| Compound | Space group | System | Theory | Remark | Result |
|---|---|---|---|---|---|
| zinc-blende GaAs | F-43m | Cu on Ga's site, charge -2, atom: Ga with 4 As at 2.42 to 2.47 Å, 4.0 Å from the defect | HSE06 ΔSCF on r2SCAN geometries | such values missed their lab check, which had only other elements; one k-point can split like atoms by about 0.3 eV | Ga 2p XPS chemical shift relative to the defect-free host -0.58 eV |
| InGaZnO4 in the amorphous phase | - | Ga atom (with a share of the trapped electrons; neighbours O at 1.87, 1.93, 1.97 and 2.28 Å; nearest metal Ga at 2.51 Å; 1.59 Å from the defect) at an O vacancy (charge 0; the missing O was bonded to 1 In and 2 Ga; nearest metals Ga at 1.6 Å, Ga at 1.8 Å, In at 2.3 Å, Zn at 2.9 Å and Zn at 3.0 Å) | r2SCAN ΔSCF | not checked against measurements; a learned potential made the glass | Ga 2p XPS binding energy shift vs. the mean over Ga atoms in the defect-free film -0.39 eV |
| amorphous multicomponent oxide with In, Ga and Zn cations in a mole ratio of 1:1:2 | - | nearest metal to an H on metal at an O vacancy holding one H (charge -1; with two electrons trapped on metals) | HSE06 ΔSCF on r2SCAN geometries | not checked against measurements; a learned potential made the glass; without the cell's charged background, about 0.2 eV higher per unit of positive charge; most sites may ionize in a larger cell; some sites include a lasting rearrangement of the glass; most sites are probably less stable than at charge +1 | ΔEB(Ga 2p) relative to the Ga average in the defect-free film (mean of 5 sites where the atom is Ga) -0.10 eV; Ga 2p BE shift vs. the defect-free film's Ga mean (lowest of 5 Ga sites) -0.34 eV; Ga 2p binding energy minus its mean over Ga atoms in the defect-free film, highest of 5 sites where the atom in question is Ga 0.39 eV |
| amorphous Ga2O3 | - | metal atom (of those within 4 Å) whose 1s level changes most at an O vacancy (charge +2) | r2SCAN ΔSCF | not checked against measurements; a learned potential made the glass; without the cell's charged background, about 0.2 eV higher per unit of positive charge; some sites aren't minima in HSE06; some sites include a lasting rearrangement of the glass | ΔEB(Ga 2p) relative to the Ga average in the defect-free film (mean of 16 sites where the atom is Ga) 0.45 eV; Ga 2p BE shift vs. the defect-free film's Ga mean (lowest of 16 Ga sites) -0.83 eV; Ga 2p binding energy minus its mean over Ga atoms in the defect-free film, highest of 16 sites where the atom in question is Ga 1.15 eV; Ga 2p BE shift vs. the defect-free film's Ga mean (average of the 12 sites with 4 O as bonded neighbors) 0.58 eV; Ga 2p BE shift vs. the defect-free film's Ga mean (average of the 3 sites with 5 O as bonded neighbors) 0.33 eV |
| amorphous multicomponent oxide with In, Ga and Zn cations in a mole ratio of 4:1:1 | - | Ga atom (neighbours O at 1.81, 1.82, 1.85 and 1.86 Å; nearest metal In at 3.02 Å; 2.65 Å from the defect) at interstitial H (charge +1; as a hydroxyl; nearest metals Zn at 2.5 Å, In at 2.6 Å, Ga at 2.6 Å, In at 2.7 Å and In at 3.0 Å) | HSE06 ΔSCF on r2SCAN geometries | not checked against measurements; a learned potential made the glass; without the cell's charged background, about 0.2 eV higher per unit of positive charge | Ga 2p XPS binding energy shift vs. the mean over Ga atoms in the defect-free film -0.52 eV |
| amorphous ternary oxide containing gallium and zinc in a mole ratio of 5 to 1 | - | Ga atom (neighbours O at 1.90, 1.92, 1.93, 1.95 and 2.00 Å; nearest metal Ga at 2.89 Å; 2.28 Å from the defect) at an O vacancy (charge +2; the missing O was bonded to 1 Ga and 2 Zn; nearest metals Ga at 2.3 Å, Zn at 2.9 Å, Ga at 2.9 Å, Zn at 2.9 Å and Ga at 3.3 Å) | HSE06 ΔSCF on r2SCAN geometries | not checked against measurements; a learned potential made the glass; without the cell's charged background, about 0.2 eV higher per unit of positive charge | Ga 2p XPS binding energy shift vs. the mean over Ga atoms in the defect-free film 0.37 eV |
| amorphous In-Ga-Zn oxide (In:Ga:Zn = 5:1:6) | - | Ga atom (with a share of the trapped electrons; neighbours O at 1.81 and 1.87 Å; nearest metal In at 2.80 Å; 2.3 Å from the defect) at an O vacancy holding one H (charge -1; as H on metal; the missing O was bonded to 1 In, 1 Ga and 2 Zn; nearest metals Zn at 2.0 Å, In at 2.1 Å, Zn at 2.3 Å, Ga at 2.4 Å and Zn at 2.9 Å) | LAK ΔSCF on r2SCAN geometries | not checked against measurements; a learned potential made the glass; it may ionize in a larger cell; metals trap two of the electrons, and in HSE06 such forms are almost never as stable as charge +1; without the cell's charged background, about 0.2 eV higher per unit of positive charge | Ga 2p XPS binding energy shift vs. the mean over Ga atoms in the defect-free film -0.23 eV |
| amorphous ternary oxide containing indium and gallium in a mole ratio of 2 to 1 | - | Ga atom (neighbours O at 1.83, 1.85, 1.88 and 1.88 Å; nearest metal Ga at 2.87 Å; 2.8 Å from the defect) at interstitial H (charge +1; as a hydroxyl; nearest metals Ga at 2.4 Å, In at 2.7 Å, Ga at 2.8 Å, Ga at 3.0 Å and In at 3.2 Å) | LAK ΔSCF on r2SCAN geometries | not checked against measurements; a learned potential made the glass; without the cell's charged background, about 0.2 eV higher per unit of positive charge | Ga 2p XPS binding energy shift vs. the mean over Ga atoms in the defect-free film 0.11 eV |
| amorphous multicomponent oxide with In, Ga and Zn cations in a mole ratio of 2:3:1 | - | Ga atom (with a share of the trapped electrons; neighbours O at 1.93, 1.95 and 1.99 Å; nearest metal Zn at 2.51 Å; 1.77 Å from the defect) at an O vacancy holding one H (charge -1; as H on metal; the missing O was bonded to 1 In, 2 Ga and 1 Zn; nearest metals Zn at 1.5 Å, Ga at 1.8 Å, Ga at 2.1 Å, Zn at 2.6 Å and In at 3.6 Å) | HSE06 ΔSCF on r2SCAN geometries | not checked against measurements; a learned potential made the glass; metals trap two of the electrons, and in HSE06 such forms are almost never as stable as charge +1; without the cell's charged background, about 0.2 eV higher per unit of positive charge | Ga 2p XPS binding energy shift vs. the mean over Ga atoms in the defect-free film -1.07 eV |
| amorphous multicomponent oxide with In, Ga and Zn cations in a mole ratio of 2:1:1 | - | Ga atom (with a share of the trapped electrons; neighbours O at 1.86 and 1.90 Å; H at 1.99 Å; nearest metal Ga at 2.48 Å; 1.99 Å from the defect) at an O vacancy holding one H (charge -1; as H on metal; the missing O was bonded to 1 In, 1 Ga and 1 Zn; nearest metals Zn at 1.9 Å, In at 2.2 Å, Ga at 2.4 Å, Ga at 3.0 Å and Ga at 3.4 Å) | HSE06 ΔSCF on r2SCAN geometries | not checked against measurements; a learned potential made the glass; metals trap two of the electrons, and in HSE06 such forms are almost never as stable as charge +1; includes a lasting rearrangement of the glass; without the cell's charged background, about 0.2 eV higher per unit of positive charge | Ga 2p XPS binding energy shift vs. the mean over Ga atoms in the defect-free film 0.03 eV |
| amorphous multicomponent oxide with In, Ga and Zn cations in a mole ratio of 2:2:1 | - | Ga atom (neighbours O at 1.89, 1.97, 1.99, 2.06 and 2.07 Å; H at 1.78 Å; nearest metal In at 3.10 Å; 1.78 Å from the defect) at interstitial H (charge -1; as H on metal; nearest metals Ga at 1.8 Å, In at 2.0 Å, In at 2.7 Å, In at 3.0 Å and Ga at 3.0 Å) | LAK ΔSCF on r2SCAN geometries | not checked against measurements; a learned potential made the glass; usually not the lowest form at this charge; without the cell's charged background, about 0.2 eV higher per unit of positive charge | Ga 2p XPS binding energy shift vs. the mean over Ga atoms in the defect-free film -0.37 eV |
| CuAu-I ordered In0.5Ga0.5As | P-4m2 | vacancy on the Ga sublattice complexed with a vacancy on the As sublattice, In and Ga in alternate (001) planes (the real alloy is mostly random), charge 0, atom: Ga with 3 As at 2.41 Å, 3.1 Å from the defect | PBEsol ΔSCF on r2SCAN geometries | such values missed their lab check, which had only other elements; one k-point can split like atoms by about 0.3 eV | Ga 2p XPS chemical shift relative to the defect-free host 0.36 eV |
| amorphous In-Ga oxide (In:Ga = 1:2) | - | Ga atom (neighbours O at 1.81, 1.83 and 1.88 Å; H at 1.66 Å; nearest metal Ga at 3.04 Å; 1.66 Å from the defect) at an O vacancy holding one H (charge +1; as H on metal; the missing O was bonded to 2 In and 1 Ga; nearest metals Ga at 1.9 Å, In at 2.2 Å, In at 2.4 Å, Ga at 3.0 Å and Ga at 3.4 Å) | HSE06 ΔSCF on r2SCAN geometries | not checked against measurements; a learned potential made the glass; without the cell's charged background, about 0.2 eV higher per unit of positive charge | Ga 2p XPS binding energy shift vs. the mean over Ga atoms in the defect-free film 0.43 eV |
| Al2O3 layer on the (110) surface of In0.5Ga0.5As | - | Ga atom (bonded to 3 As at 2.43 to 2.46 Å; 0.0 Å from the defect's centre; 1.3 Å into the In0.5Ga0.5As from the interface) at a Ga dangling bond (backed by three As) (charge +1; 1.3 Å into the In0.5Ga0.5As from the interface) in a stack | HSE06 ΔSCF | atoms' shifts narrowly missed their lab check; one small model of the interface; the alloy is an ordered stand-in | Ga 2p core-level shift relative to the same atom in the defect-free structure 1.25 eV |
| amorphous ternary oxide containing indium and gallium in a mole ratio of 1 to 1 | - | Ga atom (neighbours O at 1.81, 1.82 and 1.88 Å; H at 1.66 Å; nearest metal Ga at 3.01 Å; 1.66 Å from the defect) at an O vacancy holding two H (charge +2; as one H on metal and a hydroxyl; the missing O was bonded to 2 In and 1 Ga; nearest metals Ga at 1.9 Å, In at 2.3 Å, In at 2.3 Å, Ga at 3.6 Å and In at 3.7 Å) | LAK ΔSCF on r2SCAN geometries | not checked against measurements; a learned potential made the glass; without the cell's charged background, about 0.2 eV higher per unit of positive charge | Ga 2p XPS binding energy shift vs. the mean over Ga atoms in the defect-free film 0.21 eV |
| GaN | - | Ge-on-N substitution, charge -1, atom: Ga with 3 N at 1.96 Å and 1 Ge at 2.21 Å, 2.2 Å from the defect | HSE06 ΔSCF on r2SCAN geometries | such values missed their lab check, which had only other elements | Ga 2p XPS chemical shift relative to the defect-free host -0.99 eV |
| amorphous ternary oxide containing indium and gallium in a mole ratio of 1 to 5 | - | Ga atom (neighbours O at 1.83, 1.84 and 1.85 Å; H at 1.63 Å; nearest metal Ga at 2.75 Å; 1.63 Å from the defect) at an O vacancy holding one H (charge +1; as H on metal; the missing O was bonded to 3 Ga; nearest metals Ga at 1.8 Å, Ga at 1.8 Å, Ga at 2.2 Å, Ga at 3.5 Å and Ga at 3.9 Å) | r2SCAN ΔSCF | not checked against measurements; a learned potential made the glass; without the cell's charged background, about 0.2 eV higher per unit of positive charge | Ga 2p XPS binding energy shift vs. the mean over Ga atoms in the defect-free film 0.32 eV |
| amorphous multicomponent oxide with In, Ga and Zn cations in a mole ratio of 3:1:2 | - | Ga atom (neighbours O at 1.82, 1.87, 1.90, 2.01 and 2.12 Å; nearest metal Zn at 2.84 Å), defect-free quenched configuration #1 | LAK ΔSCF on r2SCAN geometries | not checked against measurements; a learned potential made the glass | Ga 2p XPS binding energy shift vs. the mean over Ga atoms in the defect-free film 0.02 eV |
| amorphous multicomponent oxide with In, Ga and Zn cations in a mole ratio of 1:3:2 | - | Ga atom (neighbours O at 1.85, 1.85, 1.87 and 2.00 Å; nearest metal Ga at 2.91 Å), defect-free quenched configuration #2 | LAK ΔSCF on r2SCAN geometries | not checked against measurements; a learned potential made the glass | Ga 2p XPS binding energy shift vs. the mean over Ga atoms in the defect-free film -0.14 eV |
| amorphous Al2O3 on amorphous In3GaZn2O8 | - | Ga atom (bonded to 4 O at 1.84 to 1.91 Å; 3.1 Å into the amorphous In3GaZn2O8 from the interface) in a stack | r2SCAN ΔSCF on HSE06 geometries | atoms' shifts narrowly missed their lab check; one small model of the interface | Ga 2p XPS peak shift towards higher binding energy from the average position inside the amorphous In3GaZn2O8 -0.47 eV |
| AlN | - | H interstitial complexed with a Ga-on-Al substitution, charge +1, atom: Ga with 4 N at 1.93 to 1.95 Å, part of the defect | HSE06 ΔSCF on r2SCAN geometries | such values missed their lab check, which had only other elements | Ga 2p BE shift referenced to the gallium-on-aluminum defect with charge 0 0.49 eV |
| amorphous ternary oxide containing gallium and zinc in a mole ratio of 1 to 1 | - | Ga atom (neighbours O at 1.88, 1.88, 1.88 and 1.89 Å; nearest metal Ga at 3.12 Å), defect-free quenched configuration #1 | LAK ΔSCF on r2SCAN geometries | not checked against measurements; a learned potential made the glass | Ga 2p XPS binding energy shift vs. the mean over Ga atoms in the defect-free film 0.33 eV |
| Al2O3 on GaN(0001) | - | Ga atom (bonded to 3 N at 1.99 to 2.03 Å and 1 Al at 2.69 Å; 1.6 Å from the defect's centre; 0.7 Å into the GaN from the interface at the Ga face (0001) of GaN) at an O vacancy (charge 0; 0.8 Å into the amorphous Al2O3 from the interface at the Ga face (0001) of GaN) in a stack | HSE06 ΔSCF | atoms' shifts narrowly missed their lab check; one small model of the interface; the glass has partly ordered | shift in the gallium 2p core-electron binding energy from its mean inside the pristine GaN -0.43 eV |
| pseudomorphic Al0.25Ga0.75N on GaN(0001) | - | Ga atom (bonded to 1 H at 1.83 Å and 4 N at 1.99 to 2.04 Å; bonded to the added H; 6.1 Å into the Al0.25Ga0.75N from the interface at the N face (000-1) of GaN) at interstitial H (charge -1; 5.4 Å into the Al0.25Ga0.75N from the interface at the N face (000-1) of GaN) in a stack | HSE06 ΔSCF | atoms' shifts narrowly missed their lab check; one small model of the interface; the alloy is an ordered stand-in | Ga 2p core-level shift relative to the same atom in the defect-free structure -0.71 eV |